{"compound": "cyclo[CCHCH2CHCCHCH2CH]* → cyclo[CCCH2CHCCHCH2CH]* + H* on Pt(111)", "method": "harmonic transition-state theory on rev-vdW-DF2", "remark": "this method missed its lab check on barriers", "base-10 logarithm of the forward reaction rate constant in s⁻¹ at 200 °C": 3.6, "base-10 logarithm of the forward reaction rate constant in s⁻¹ at 300 °C": 5.4, "base-10 logarithm of the forward reaction rate constant in s⁻¹ at 400 °C": 6.6, "log10 k_b (s⁻¹ per site, unit coverages) at 300 °C": 5.7}
{"compound": "WO3 (amorphous)", "system": "reaction W-O + H2O → W-OH + H-O of one molecule with one W-O bond, reactant geometry with the molecule by one typical bond, r(W–O) = 1.94 Å, θ(W–O–W) = 121°, CN(attacked W) = 6 O, CN(leaving O) = 2 W", "method": "r2SCAN+rVV10", "remark": "a learned potential made the glass; other bonds change too; its cells are open ones, with large voids", "Bader charge on W at the site of attack [e]": 3.04, "leaving O Bader charge [e]": -1.03, "Bader charge on the O atom of the molecule [e]": -1.28, "Bader charge q(H) of the transferred atom [e]": 0.66}
{"compound": "homogeneous gas-phase protolytic reaction between Al(C2H5)Cl2 and HCl producing AlCl3 and C2H6", "method": "PBE0-D3(BJ)//ωB97X-D3(BJ)", "ΔH of reaction at 298 K [kJ/mol]": -143.2}
{"compound": "amorphous In-Ga-Zn-O (In:Ga:Zn = 1:4:1)", "system": "Ga atom (bonded to 5 O; 2.83 Å from the defect) at interstitial H (charge +1; as a hydroxyl; nearest metals Ga at 2.5 Å, Ga at 2.5 Å, Ga at 2.8 Å, Ga at 2.8 Å and In at 3.0 Å)", "method": "DFT (r2SCAN)", "remark": "such values missed their lab check; a learned potential made the glass", "quadrupole interaction constant C_Q of the ⁷¹Ga nucleus [MHz]": 15.9, "electric-field-gradient (EFG) asymmetry η": 0.59}
{"compound": "CH3CHOH on Cp-precovered Ir(111) (1.9 Cp/nm²)", "system": "1.61 nm² of surface per periodic cell", "method": "rev-vdW-DF2", "remark": "the layer has a lower arrangement that the search missed", "q_ads (Bader) [e]": -0.13, "adsorption-induced work function change [eV]": -0.10, "highest-frequency harmonic mode of the adsorbate [1/cm]": 3379}
{"compound": "amorphous HfO2 on an amorphous In2O3 substrate", "system": "added N atom (bonded to 2 O at 1.28 to 1.38 Å and 1 Hf at 2.33 Å; 0.3 Å into the amorphous In2O3 from the interface) at an O vacancy with added N (charge +4; spin moment 1 μB; 0.3 Å into the amorphous In2O3 from the interface) in a stack", "method": "hybrid DFT (HSE06)", "remark": "one small model of the interface; includes a wider rearrangement of the stack; atoms move off their sites", "IAO atomic charge of nitrogen in the electronic ground state [e]": 0.08}
{"compound": "gaseous Cr(CO)5(OH2)", "system": "name: aquapentacarbonylchromium", "method": "binary-encounter-Bethe (BEB) theory on Hartree-Fock orbitals with an ωB97M-V threshold", "remark": "not checked against measurements; its ionization threshold is unsure", "total ionisation cross section σ_ion for 50 eV electrons [Å²]": 16.3, "total ionisation cross section σ_ion for 70 eV electrons [Å²]": 18.5, "total ionisation cross section σ_ion for 100 eV electrons [Å²]": 19.1, "total ionisation cross section σ_ion for 200 eV electrons [Å²]": 16.7, "total ionisation cross section σ_ion for 500 eV electrons [Å²]": 10.6, "total ionisation cross section σ_ion for 1000 eV electrons [Å²]": 6.67}
{"compound": "gas-phase dissociation VH(NHMe)3 → VH(NHMe)2 + NHMe", "method": "PBE0-D3(BJ)//ωB97X-D3(BJ)", "remark": "not checked against measurements", "bond dissociation energy D_0 [eV]": 3.02}
{"compound": "amorphous ternary oxide containing gallium and zinc in a mole ratio of 5 to 1", "system": "O atom (bonded to 3 Ga; 3.82 Å from the defect) at interstitial H (charge -1; as a hydroxyl; nearest metals Ga at 2.4 Å, Zn at 2.5 Å, Zn at 2.5 Å, Ga at 2.6 Å and Ga at 2.7 Å)", "method": "DFT (r2SCAN)", "remark": "such values missed their lab check; a learned potential made the glass; metals trap two of the electrons; includes a lasting rearrangement of the glass", "C_Q (e²qQ/h) of ¹⁷O [MHz]": 5.30, "electric-field-gradient (EFG) asymmetry η": 0.60}
{"compound": "bare InP(110)", "system": "surface In atom (bonded to 3 P, and to O of the adsorbate; 0.2 Å below the adsorbate-free surface's top heavy atom) beside the adsorbed product of the step MeOH → OMe* + H* (MeOH dissociates at a bond to H), coverage 0.68 per nm²", "method": "r2SCAN on r2SCAN+rVV10 geometries", "remark": "the product may have lower forms", "ground-state Bader charge of In [e]": 1.18, "QTAIM charge of In in the presence of the core hole, including the hole's charge [e]": 1.39}
{"compound": "wurtzite Al0.86B0.14N(0001) film sandwiched between two Mo(111) electrodes under short-circuit boundary conditions", "system": "t = 8 cation layers, ordered zigzag chains of minority cations, bcc Mo strained to film, monodomain, abrupt interfaces", "method": "PBEsol on r2SCAN+rVV10 geometries", "remark": "the same calculation in HSE06 missed its lab check", "electron Schottky barrier height with polarization pointing away from the interface [eV]": 2.71, "Φ_n (P pointing toward the interface) [eV]": 2.01, "E_F − E_V at the interface that the polarisation points away from [eV]": 1.66, "hole injection barrier at the electrode to which the polarization points [eV]": 2.36}
{"compound": "zircon-type ZrSiO4", "system": "La_Zr–H_i pair, charge 0, atom: O with 1 H at 0.99 Å, 1 Si at 1.70 Å, 1 Zr at 2.37 Å and 1 La at 2.59 Å, 1.0 Å from the defect", "method": "HSE06 ΔSCF on r2SCAN geometries", "remark": "such values missed their lab check", "E_B(O 1s) − E_B(O 1s, perfect crystal) [eV]": 2.39}
{"compound": "amorphous ternary oxide containing indium and zinc in a mole ratio of 2 to 1", "system": "O atom (bonded to 3 In and 1 Zn at 1.99 to 2.21 Å), pristine, quenched model 6", "method": "r2SCAN with semicore states", "remark": "such values missed their lab check; a learned potential made the glass", "C_Q (e²qQ/h) of ¹⁷O [MHz]": -3.01}
{"compound": "amorphous ternary oxide containing indium and zinc in a mole ratio of 1 to 2", "system": "O atom (bonded to 4 Zn; 3.46 Å from the defect) at an O vacancy (charge 0; the missing O was bonded to 2 In and 1 Zn; nearest metals In at 1.6 Å, Zn at 1.6 Å, In at 2.1 Å, Zn at 2.9 Å and Zn at 3.2 Å)", "method": "LAK on r2SCAN geometries", "remark": "such values missed their lab check; a learned potential made the glass", "C_Q (e²qQ/h) of ¹⁷O [MHz]": 1.93}
{"compound": "amorphous In-Ga-Zn-O (In:Ga:Zn = 2:1:1)", "system": "O atom (bonded to 1 In, 1 Ga and 1 Zn at 1.81 to 2.10 Å), pristine, quenched model 8", "method": "r2SCAN with semicore states", "remark": "such values missed their lab check; a learned potential made the glass", "C_Q (e²qQ/h) of ¹⁷O [MHz]": 5.20}
{"compound": "orthorhombic antipolar ZrO2 (space group No. 61, Pbca) containing gallium on 6.25% of its cation sites and charge-balancing oxygen vacancies on 1.56% of its O sites", "system": "epitaxially strained to the (111) plane of the polar phase at +1% biaxial strain, in its own lowest-energy orientation, single Zr30Ga2O63 SQS", "method": "r2SCAN+rVV10", "average AIM (Bader) charge of Ga [e]": 2.00, "average AIM (Bader) charge of Zr [e]": 2.69, "average AIM (Bader) charge of O [e]": -1.34}
{"compound": "Be/Ge co-substituted GaN in the layered hexagonal phase, kept flat, with cation-site fractions of 4.17% and 4.17%, respectively", "system": "0 GPa, Ga44Be2Ge2N48 quasirandom supercell, single configuration", "method": "DFT (r2SCAN)", "remark": "not checked against measurements", "relative energy with respect to the wurtzite phase [meV per formula unit]": 483.9}
{"compound": "gaseous Mg(OH)(dmap)", "system": "name: (1-dimethylamino-2-propoxo)(hydroxo)magnesium", "method": "PBE0-D3(BJ)//ωB97X-D3(BJ)", "remark": "not checked against measurements", "first vertical ionization energy [eV]": 8.51, "AIE (cation rearranges) [eV]": 7.84}
{"compound": "CH2C(O)CHC(CH)O on Rh(100)", "method": "rev-vdW-DF2", "shortest C–Rh bond length between adsorbate and surface [Å]": 2.01, "shortest O–Rh bond length between adsorbate and surface [Å]": 2.08, "longest intra-adsorbate C-C bond length [Å]": 1.49, "r_max(C–O), adsorbate-internal bonds [Å]": 1.34}
{"compound": "amorphous ternary oxide containing gallium and zinc in a mole ratio of 1 to 2", "system": "Zn atom (bonded to 3 O; 3.28 Å from the defect) at an O vacancy (charge +2; the missing O was bonded to 1 Ga and 3 Zn; nearest metals Zn at 2.3 Å, Zn at 2.8 Å, Zn at 3.3 Å, Zn at 3.3 Å and Zn at 3.6 Å)", "method": "LAK on r2SCAN geometries", "remark": "such values missed their lab check; a learned potential made the glass; includes a lasting rearrangement of the glass", "electric quadrupole interaction constant C_Q(⁶⁷Zn) [MHz]": 56.4}
{"compound": "monoclinic gallium oxide", "system": "Fe_Ga–Zr_Ga pair, charge +1, spin 5/2, on the Ga site with 6 O at a mean 2.00 Å and the Ga site with 6 O at a mean 2.00 Å, about C1 symmetry, nucleus: Fe with 6 O at 1.92 to 2.18 Å, part of the defect and with the most spin", "method": "PBEsol on HSE06 geometries", "site spin magnetisation (Voronoi-cell integration) [electrons]": 4.046}
{"compound": "amorphous In-Ga-Zn-O (In:Ga:Zn = 2:1:2)", "system": "O atom (bonded to 1 In, 1 Ga and 1 Zn; 2.98 Å from the defect) at an O vacancy holding two H (charge +2; as one H on metal and a hydroxyl; the missing O was bonded to 3 In and 1 Zn; nearest metals Zn at 1.9 Å, In at 2.1 Å, In at 2.2 Å, Ga at 3.7 Å and In at 3.8 Å)", "method": "LAK on r2SCAN geometries", "remark": "such values missed their lab check; a learned potential made the glass", "C_Q (e²qQ/h) of ¹⁷O [MHz]": 4.02}
{"compound": "bilayer of boron phosphide on WSSe (S-W-Se from the bottom) in AbA Ab stacking", "system": "stacking notation starts at the bottom, capitals mark anions, common in-plane lattice imposed on the layers", "method": "rev-vdW-DF2", "remark": "not checked against measurements", "electrostatic potential difference (vacuum above minus vacuum below) [mV]": 795.0}
{"compound": "wurtzite AlN containing 25 at.% iron relative to total cations", "system": "zero stress, one Al36Fe12N48 special quasirandom structure (SQS), single-domain", "method": "DFT (r2SCAN)", "remark": "the same calculation in r2SCAN+rVV10 missed its lab check; an electronic state is unsure", "d33 [pm/V]": 5.5, "d31 [pm/V]": -2.3, "d15 [pm/V]": -2.2, "substrate-clamped piezoelectric response d33,f along c [pm/V]": 3.89}